Calculated properties

We ran DFT (r2SCAN) on AgHfB (Cmcm, orthorhombic) and found that its R(450 nm) is 42 %, its R(550 nm) is 44 %, its R(633 nm) is 51 % and its R(650 nm) is 52 %.
When ordered Mg0.5Zn2.5Ga (Immm, orthorhombic) is calculated with DFT (r2SCAN), the R(450 nm) is 71 %, the R(550 nm) is 72 %, the R(633 nm) is 72 % and the R(650 nm) is 72 %.
When In5Y4Ca (P4/mmm, tetragonal) is calculated with DFT (r2SCAN), the R(450 nm) is 63 %, the R(550 nm) is 60 %, the R(633 nm) is 60 % and the R(650 nm) is 60 %.
We ran DFT (r2SCAN) on PdWV2 (Cmmm, orthorhombic) and found that its R(450 nm) is 57 %, its R(550 nm) is 59 %, its R(633 nm) is 60 % and its R(650 nm) is 60 %.
When Sc4GeAs2P (P2/m, monoclinic) is calculated with DFT (r2SCAN), the R(450 nm) is 39 %, the R(550 nm) is 37 %, the R(633 nm) is 36 % and the R(650 nm) is 36 %.
When AlRuY2C (P4/mmm, tetragonal) is calculated with DFT (r2SCAN), the R(450 nm) is 56 %, the R(550 nm) is 49 %, the R(633 nm) is 50 % and the R(650 nm) is 50 %.
When Ga2Pt2ZrCa (P-3m1, trigonal) is calculated with DFT (r2SCAN), the R(450 nm) is 49 %, the R(550 nm) is 41 %, the R(633 nm) is 44 % and the R(650 nm) is 46 %.
When Mg2HfPd3 (Cmmm) is calculated with DFT (r2SCAN), the R(450 nm) is 39 %, the R(550 nm) is 50 %, the R(633 nm) is 60 % and the R(650 nm) is 63 %.
When Zn5Ag2Ba (Immm, orthorhombic) is calculated with DFT (r2SCAN), the R(450 nm) is 71 %, the R(550 nm) is 75 %, the R(633 nm) is 76 % and the R(650 nm) is 75 %.
We ran DFT (r2SCAN) on CaAu (Cmcm) and found that its R(450 nm) is 40 %, its R(550 nm) is 40 %, its R(633 nm) is 62 % and its R(650 nm) is 63 %.
We ran DFT (r2SCAN) on InNiY4 (F-43m, cubic) and found that its R(450 nm) is 55 %, its R(550 nm) is 56 %, its R(633 nm) is 51 % and its R(650 nm) is 50 %.
When Pd3RhFe2 (Cmmm, orthorhombic) is calculated with DFT (r2SCAN), the R(450 nm) is 64 %, the R(550 nm) is 66 %, the R(633 nm) is 66 % and the R(650 nm) is 67 %.
When Pt2SrP2 (P4/nmm, tetragonal) is calculated with DFT (r2SCAN), the R(450 nm) is 35 %, the R(550 nm) is 46 %, the R(633 nm) is 55 % and the R(650 nm) is 56 %.
We ran DFT (r2SCAN) on Ag2RuLa8 (C2/m, monoclinic) and found that its R(450 nm) is 57 %, its R(550 nm) is 62 %, its R(633 nm) is 63 % and its R(650 nm) is 63 %.
We ran DFT (r2SCAN) on AlAg3Ba2Ge4 (P-4m2, tetragonal) and found that its R(450 nm) is 49 %, its R(550 nm) is 43 %, its R(633 nm) is 42 % and its R(650 nm) is 42 %.
When Sc6P2O (P21/c) is calculated with DFT (r2SCAN), the R(450 nm) is 33 %, the R(550 nm) is 41 %, the R(633 nm) is 45 % and the R(650 nm) is 46 %.
We ran DFT (r2SCAN) on Rh2YSi4 (Pnma, orthorhombic) and found that its R(450 nm) is 47 %, its R(550 nm) is 47 %, its R(633 nm) is 46 % and its R(650 nm) is 45 %.
When Al3Ir2NiHf2Sc (Amm2, orthorhombic) is calculated with DFT (r2SCAN), the R(450 nm) is 53 %, the R(550 nm) is 49 %, the R(633 nm) is 51 % and the R(650 nm) is 53 %.
We ran DFT (r2SCAN) on Ga3Sc2La (P4/mmm, tetragonal) and found that its R(450 nm) is 56 %, its R(550 nm) is 57 %, its R(633 nm) is 61 % and its R(650 nm) is 61 %.
We ran DFT (r2SCAN) on AlGaPt2Ca (I-4m2, tetragonal) and found that its R(450 nm) is 47 %, its R(550 nm) is 72 %, its R(633 nm) is 73 % and its R(650 nm) is 73 %.
We ran DFT (r2SCAN) on In4IrRuLa2 (Amm2, orthorhombic) and found that its R(450 nm) is 49 %, its R(550 nm) is 49 %, its R(633 nm) is 49 % and its R(650 nm) is 49 %.
We ran DFT (r2SCAN) on InAgZr (P-6m2, hexagonal) and found that its R(450 nm) is 44 %, its R(550 nm) is 49 %, its R(633 nm) is 56 % and its R(650 nm) is 57 %.
We ran DFT (r2SCAN) on TaTiCAs (P-6m2, hexagonal) and found that its R(450 nm) is 49 %, its R(550 nm) is 48 %, its R(633 nm) is 54 % and its R(650 nm) is 55 %.
When Ni4La2GeP3 (P4mm, tetragonal) is calculated with DFT (r2SCAN), the R(450 nm) is 40 %, the R(550 nm) is 46 %, the R(633 nm) is 53 % and the R(650 nm) is 53 %.